* cubic FRb3Se (Pm-3m, #221): r²SCAN+rVV10 formation energy -1.93 eV/atom
* rhombohedral Cu5Zn12Zr2 (R-3m, #166): r²SCAN states at the Fermi level per eV per atom of its element (Zr 4d) 1.45, states at the Fermi level per eV per atom of its element (Cu 3d) 0.092, states at the Fermi level per eV per atom of its element (Zn 3d) 0.010
* monoclinic AgMg2Sr2 (C2/c, #15): r²SCAN elastic constant (C46) 1.8 GPa
* tetragonal HfNi4Si2 (P42/mnm, #136): r²SCAN states at Fermi level with spin-orbit coupling 0.63 per eV per atom, cohesive energy with spin-orbit coupling 5.44 eV/atom
* tetragonal CuGe2LaNi (P4/nmm, #129): r²SCAN volume 17.5 Å³/atom
* hexagonal BFe6Ge2 (P-62m, #189): r²SCAN formation energy -0.10 eV/atom
* Rb2ZnI4 (P21/m): HSE06 computed least direct gap 4.16 eV, computed band gap with spin-orbit coupling 3.91 eV, computed least direct gap with spin-orbit coupling 3.91 eV
* Ca4RuAg (C2/c): r²SCAN colour CIELAB (L*) 81, colour CIELAB (a*) 1, colour CIELAB (b*) 6, colour CIELAB (C*) 6
* triclinic Al2Mo2V5 (P-1, #2): r²SCAN hydrostatic bulk modulus 158 GPa
* Ni2PtTe6 (C2/m): r²SCAN+rVV10 shear modulus 30.5 GPa, Young's modulus 77.4 GPa, Poisson ratio 0.27, density 8.49 g/cm³, hydrostatic bulk modulus 48.5 GPa, universal anisotropy index 2.1
* orthorhombic GeMgMnO4 (Imma, #74): r²SCAN+U electrons per atom (filled shells, O 2p) 5.2, band centre from the valence band top (filled shells, O 2p) -4.85 eV
* monoclinic AlCrLa2S6 (P21/c, #14): r²SCAN formation energy -1.82 eV/atom
* orthorhombic HfLa2Se5 (Pnma, #62): r²SCAN distance to the next valence band 0.21 eV
* monoclinic ClIV (C2/m, #12): HSE06 computed least direct gap 3.74 eV, computed band gap with spin-orbit coupling 3.73 eV
* triclinic C16H26NiO2S4 (P-1, #2): r²SCAN+rVV10 formation energy -0.20 eV/atom
* TaCoB3 (Cmcm): r²SCAN mean Bader basin volume (Ta) 10.8 Å³, mean Bader basin volume (Co) 9.5 Å³, mean Bader basin volume (B) 7.6 Å³